First-principles data

According to DFT-r2SCAN, In at the Σ5 (310)[001] symmetric tilt grain boundary in fcc Cu (substituting on the most open Cu site, one solute atom per 0.81 nm²) (remark: this method missed its lab check) has an E_seg vs. substitutional solute in bulk Cu (E_seg < 0: segregation favored) of -1.05 eV.